Calculated properties

Calculations on the reaction Zr(dmae)2* + 2 F* → ZrF2(dmae)2(g) (dmae = 2-dimethylaminoethoxide) at the added Zr atom (originally bonded to 6 F) on β-phase ZrF4(100) with a single added ZrF4 unit (1.54 nm² cell) with HSE06-D3(BJ)//r2SCAN+rVV10 (remark: not checked against measurements) yield a desorption energy of the etch product of 3.10 eV.